Formula  Space group  System  Functional  Remark  Result  lab value
orthorhombic CaBiO4CF  Pcca, no. 54  -  DFT (r2SCAN)  -  E_form -2.3 eV per atom  -
tetragonal Be4N2HF  I-42m, no. 121  -  r2SCAN+rVV10  -  total magnetic moment per atom 0.0 μ_B/atom  -
rhombohedral Ac3KGeTe3  R3m, no. 160  -  r2SCAN+rVV10  -  K_0 35 GPa  -
tetragonal yttrium scandium silicide (YSc2Si2)  I4/mmm, no. 139  -  DFT (r2SCAN)  -  volumetric mass density 3.67 g/cm^3; energy relative to the most stable decomposition products 135 meV atom⁻¹; energy of cohesion 5.00 eV per atom; total DOS at the Fermi energy 0.65 per eV per atom  -
rhombohedral silver platinum fluoride (AgPt3F18)  R-3, no. 148  -  DFT (r2SCAN)  the magnetic order is undecided  total magnetic moment per atom 0.2 μ_B/atom  -
SnMoO4F2  P21/m  -  r2SCAN+rVV10  -  total magnetic moment per atom 0.0 μ_B/atom  -
monoclinic strontium praseodymium scandium oxide (SrPr2Sc2O7)  P21, no. 4  -  r2SCAN+rVV10  -  average volume per atom 14 Å3/atom  -
trigonal MgCa2SeS2  P3m1, no. 156  -  DFT (r2SCAN)  -  hydrogenic donor ionization energy E_D 59.0 meV; effective Bohr radius of a hydrogenic donor 9.7 Å; total (electronic + ionic) dielectric constant ε_0 for screening of a point charge 12.5  -
trigonal Tl31CuP16O56  P3, no. 143  -  DFT (r2SCAN)  -  total magnetic moment per atom 0.0 μ_B/atom  -
Cr16SiB15  Amm2  (001) surface, no spin  DFT-PBEsol  -  surface energy σ 3.1 J m-2  -
tetragonal AlCuSiSe4  I-4, no. 82  -  derived from HSE06, and from the study of doping limits (r2SCAN, against HSE06's band edges)  -  width of the Fermi-level window between the doping limits 1.25 eV  -
cubic barium lanthanum hafnium arsenide (BaLa26HfAs26)  Pm-3m, no. 221  -  r2SCAN+rVV10  -  maximum local magnetic moment 0.64 μB; saturation magnetic polarisation J_s 0.00 T; absolute value of the spin polarization at E_F 0.00 %; energy gain of the FM state over the most stable alternative spin configuration -23 meV per magnetic atom  -
orthorhombic intermetallic Pd13Tl3  Amm2, no. 38  -  DFT (r2SCAN)  -  K_0 153 GPa  -
8H-carborundum  -  -  HISS  -  computed electronic band gap at the HISS level 3.70 eV; computed E_g^dir − E_g (HISS) 1.37 eV  band gap 2.86 eV (8H, indirect, exciton gap)
triclinic thallium cobalt oxide (Tl2Co5O10)  P-1, no. 2  (001) surface  RPBE  relaxed again to a volume 9% larger than its try's  O adsorption energy (RPBE) 3.40 eV; Cl adsorption energy (RPBE) 0.45 eV; DFT-RPBE ΔΔE_ads(O − Cl) 2.95 eV  -
tetragonal La5ON4(001) surface  I4/m, no. 87  -  DFT-PBEsol  -  workfunction 1.5 eV  -